Calculated properties

In2Ga3N3As2 (space group R3m) was studied in PBEsol, where its lowest optical phonon frequency at Γ (imaginary shown as negative) equals 24.71 cm⁻¹.